{"compound": "single molybdenum vacancy in a freestanding 2H-MoS₂ monolayer at a biaxial tensile strain of 2%", "method": "rev-vdW-DF2", "remark": "not checked against measurements", "formation energy when neutral (from bcc Mo) [eV]": 6.87, "formation energy when neutral (Mo-rich) [eV]": 6.87, "formation energy when neutral (S-rich) [eV]": 4.23}
{"compound": "P at the Se position paired with a vacancy of Se across the layer in a free-standing 2H-WSe₂ monolayer", "method": "HSE06 hybrid DFT", "remark": "a lower bound, as the guest's own compounds aren't counted; not checked against measurements", "formation energy when neutral (W-rich, with P from black P) [eV]": 2.34, "formation energy when neutral (Se-rich, with P from black P) [eV]": 4.28}
{"compound": "P at the S position paired with a vacancy of S across the layer in a free-standing 2H-WS₂ monolayer", "method": "r2SCAN+rVV10", "remark": "not checked against measurements", "formation energy when neutral (from black P and α-S) [eV]": 5.12}
{"compound": "cobalt adatom on a free-standing trigonal-prismatic (2H) MoTe₂ monolayer", "method": "rev-vdW-DF2", "remark": "the same atoms are lower as another defect; not checked against measurements", "formation energy when neutral (from hcp Co) [eV]": 2.80}